Computed values

## thenardite (Na2SO4) (Fddd)
r²SCAN results
directionally averaged lattice thermal conductivity κl at 300 K for a monoisotopic composition (Peierls–Boltzmann equation, r2SCAN): 1.84 W/mK
four-phonon (4ph) share of scattering among the phonons responsible for heat transport at 300 K from the Peierls–Boltzmann equation in r2SCAN: 30 %

## corundum-type indium(III) oxide (R3̄c)
r²SCAN results
directionally averaged lattice thermal conductivity κl at 300 K for a monoisotopic composition (Peierls–Boltzmann equation, r2SCAN): 15.97 W/mK
four-phonon (4ph) share of scattering among the phonons responsible for heat transport at 300 K from the Peierls–Boltzmann equation in r2SCAN: 4 %

## PbMg(CO₃)₂ (R3̄)
r²SCAN results
directionally averaged lattice thermal conductivity κl at 300 K for a monoisotopic composition (Peierls–Boltzmann equation, r2SCAN): 2.30 W/mK
four-phonon (4ph) share of scattering among the phonons responsible for heat transport at 300 K from the Peierls–Boltzmann equation in r2SCAN: 26 %

## ThNCl (thorium nitride chloride) (P4/nmm)
r²SCAN results
directionally averaged lattice thermal conductivity κl at 300 K for a monoisotopic composition (Peierls–Boltzmann equation, r2SCAN): 8.02 W/mK
four-phonon (4ph) share of scattering among the phonons responsible for heat transport at 300 K from the Peierls–Boltzmann equation in r2SCAN: 10 %

## RhF₃ (rhodium trifluoride) (R3̄c)
r²SCAN results
directionally averaged lattice thermal conductivity κl at 300 K for a monoisotopic composition (Peierls–Boltzmann equation, r2SCAN): 26.22 W/mK
four-phonon (4ph) share of scattering among the phonons responsible for heat transport at 300 K from the Peierls–Boltzmann equation in r2SCAN: 10 %

## NaBaBr₃ (Cmcm)
r²SCAN results
directionally averaged lattice thermal conductivity κl at 300 K for a monoisotopic composition (Peierls–Boltzmann equation, r2SCAN): 0.66 W/mK
four-phonon (4ph) share of scattering among the phonons responsible for heat transport at 300 K from the Peierls–Boltzmann equation in r2SCAN: 16 %

## NaAg₃O₂ (Ibam)
r²SCAN results
directionally averaged lattice thermal conductivity κl at 300 K for a monoisotopic composition (Peierls–Boltzmann equation, r2SCAN): 2.20 W/mK
four-phonon (4ph) share of scattering among the phonons responsible for heat transport at 300 K from the Peierls–Boltzmann equation in r2SCAN: 27 %

## CuPN2 (R-3m), temperature: 300, grain: 20
r²SCAN results
directionally averaged lattice thermal conductivity κl at 300 K for a monoisotopic composition (Peierls–Boltzmann equation, r2SCAN): 125.71 W/mK
average frequency-normalised phonon linewidth at 300 K (Boltzmann transport, r2SCAN): 0.5 %
ratio of coherence conductivity κc to total lattice thermal conductivity κL at 300 K (BTE with the r2SCAN functional): 0.0 %
four-phonon (4ph) share of scattering among the phonons responsible for heat transport at 300 K from the Peierls–Boltzmann equation in r2SCAN: 9 %

## BaSi2B2O8 (P321), temperature: 300
r²SCAN results
directionally averaged lattice thermal conductivity κl at 300 K for a monoisotopic composition (Peierls–Boltzmann equation, r2SCAN): 6.42 W/mK
four-phonon (4ph) share of scattering among the phonons responsible for heat transport at 300 K from the Peierls–Boltzmann equation in r2SCAN: 17 %
MFP below which phonons contribute 50% of κ_lat at 300 K (r²SCAN, BTE): 7.5 nm

## ThTi₂O₆ (thorium titanate) (C2/c)
r²SCAN results
directionally averaged lattice thermal conductivity κl at 300 K for a monoisotopic composition (Peierls–Boltzmann equation, r2SCAN): 4.22 W/mK
four-phonon (4ph) share of scattering among the phonons responsible for heat transport at 300 K from the Peierls–Boltzmann equation in r2SCAN: 6 %

## RhAsSe (P2₁3)
r²SCAN results
directionally averaged lattice thermal conductivity κl at 300 K for a monoisotopic composition (Peierls–Boltzmann equation, r2SCAN): 28.55 W/mK
four-phonon (4ph) share of scattering among the phonons responsible for heat transport at 300 K from the Peierls–Boltzmann equation in r2SCAN: 5 %

## monoclinic Sr₂ScSbO₆
r²SCAN results
directionally averaged lattice thermal conductivity κl at 300 K for a monoisotopic composition (Peierls–Boltzmann equation, r2SCAN): 3.44 W/mK
four-phonon (4ph) share of scattering among the phonons responsible for heat transport at 300 K from the Peierls–Boltzmann equation in r2SCAN: 13 %